DFT results

We ran DFT-r2SCAN on orthorhombic VRu3Si [Cmcm, #63] and found that its interband ε2 (0.5 eV) is 34, its interband ε2 (0.75 eV) is 43, its interband ε2 (1 eV) is 38, its interband ε2 (1.25 eV) is 35, its interband ε2 (1.5 eV) is 40 and its interband ε2 (2 eV) is 37.